Computed values

Crystal; Case; Method; Remark; NQCC C_Q for ¹⁷O [MHz]
amorphous InGaZnO4 generated with a cooling rate of 3 K/ps; O atom (bonded to 1 In, 1 Ga and 1 Zn at 1.82 to 2.16 Å), melt-quench model no. 3, without defects; LAK on r2SCAN geometries; "such values missed their lab check; a learned potential made the glass"; -4.72